Q: What does PET-OMat-S (machine-learned potential) give for Ta2Nb2C5 [Cm]?
A: The formation energy is -0.14 eV/atom.

Q: What does HSE06 give for orthorhombic Ir4CuAlGa2 [Amm2]?
A: The formation energy is -0.60 eV/atom.

Task: estimate the HSE06 result for rhombohedral Ag2Cu5 [R-3m] (remark: doubtful: it includes the strain energy of another functional's geometry).
Answer: formation energy 0.09 eV/atom

Q: What does PBEsol+D3(BJ) give for orthorhombic CsHg2TlSe4 [I222]?
A: The formation energy is -0.39 eV/atom.

Task: estimate the BEEF-vdW result for monoclinic cobalt monogermanide.
Answer: formation energy -0.15 eV/atom

Q: What does LDA give for rhombohedral RhCoPt2 [R-3m] (remark: doubtful: it includes the strain energy of another functional's geometry)?
A: The formation energy is 0.02 eV/atom.

Task: estimate the r²SCAN+D3(BJ) result for tetragonal ScHf4Rh5 [P4/mmm] (remark: doubtful: it includes the strain energy of another functional's geometry).
Answer: formation energy -0.93 eV/atom

Q: What does r²SCAN give for monoclinic ZrTeSe4 [P2/m] (remark: doubtful: it includes the strain energy of another functional's geometry)?
A: The formation energy is -0.77 eV/atom.

Q: What does r²SCAN give for monoclinic RuCo2Ni2 [C2/m]?
A: The formation energy is 0.10 eV/atom.

Task: estimate the HSE06 result for orthorhombic Cd3HgSeS3 [Amm2].
Answer: formation energy -0.62 eV/atom

Q: What does rev-vdW-DF2 give for tetragonal Mg2Ru2Sn [P4/mbm] (remark: doubtful: it includes the strain energy of another functional's geometry)?
A: The formation energy is 0.08 eV/atom.

Q: What does N12 give for monoclinic VSnPtS6 [Cm] (remark: doubtful: it includes the strain energy of another functional's geometry)?
A: The formation energy is -0.33 eV/atom.

Q: What does BEEF-vdW give for monoclinic Cs2SrPb2Se4 [C2/m] (remark: doubtful: it includes the strain energy of another functional's geometry)?
A: The formation energy is -1.13 eV/atom.

Q: What does r²SCAN give for monoclinic CoRhPtAl4 [C2/m]?
A: The formation energy is -0.80 eV/atom.

Task: estimate the PBEsol result for triclinic Zr4Co3RuSi4 [P-1] (remark: doubtful: it relaxed to a cell whose proportions differ from the given one's by over 8%).
Answer: formation energy -0.90 eV/atom

Task: estimate the MS-B86bl result for cubic BaSr3Pd [Pm-3m] (remark: doubtful: it includes the strain energy of another functional's geometry).
Answer: formation energy -0.23 eV/atom